Computed values

When an O atom (bonded to 1 Ga and 2 Zn; 3.08 Å from the defect) at an O vacancy (charge +2; the missing O was bonded to 1 In and 2 Ga; nearest metals In at 2.1 Å, Ga at 2.6 Å, Ga at 2.6 Å, In at 3.3 Å and Zn at 3.4 Å) in a-InGaZnO<sub>4</sub> (low density, 5.53 g/cc) is calculated with LAK on r2SCAN geometries (remark: such values missed their lab check; a learned potential made the glass), the nuclear quadrupole coupling constant C_Q of ¹⁷O is 5.18 MHz.